Task: estimate the hybrid DFT (HSE06) result for Ca$_2$MgPt$_2$ in Immm, no. 71 (remark: doubtful: it includes the strain energy of another functional's geometry).
Answer: ΔE$_f$ -0.94 eV per atom

Q: What does vdW-DF3-opt2 give for mercury on the gold site in V$_2$MoAu in P4/mmm, no. 123 (1 in every 8 substituted) (remark: doubtful: it includes the strain energy of another functional's geometry)?
A: The substitution energy is 0.66 eV.

Q: What does HSEsol give for the PtCu$_3$Zn(100) surface in C2/m, no. 12 (8.2 Å thick film)?
A: The theoretical E$_{gap}$ is 0.00 eV.

Task: estimate the hybrid DFT (HSE06) result for ordered Ba$_{0.75}$Ca$_{0.25}$O in Pm$\bar{3}$m, no. 221 (remark: doubtful: two programs disagree under PBEsol).
Answer: m$_e$* 0.51 m_0

Q: What does optB88-vdW give for tin on the titanium site (site 2 of 2) in Zr$_2$Ti$_4$NbN$_7$ in R$\bar{3}$m, no. 166 (25% Sn doping)?
A: The electronic DOS in a window of about ±0.4 eV centered on the Fermi energy is 0.326 states/eV per atom.

Q: What does DFT (r2SCAN) give for cadmium on the hafnium site in OII-hafnium dioxide (1 in every 8 substituted)?
A: The cell length a is 5.576 Å, the lattice parameter b is 3.334 Å, the lattice constant c is 6.539 Å, the doped-site bond distance d$_{avg}$, averaged over the 9 nearest neighbours is 2.401 Å and the ΔV$_{atom}$/V$_{atom}$ is 2.257 %.

Task: estimate the DFT (r2SCAN) result for BaPt$_2$InSn in P2$_1$/m, no. 11.
Answer: mean atomic volume 24.4 Å^3/atom

Task: estimate the DFT (PBEsol) result for a neutral calcium vacancy in CaVB$_4$ in P6/mmm, no. 191 (24-atom cell, chemical potentials of the pure elements).
Answer: energy of formation 1.47 eV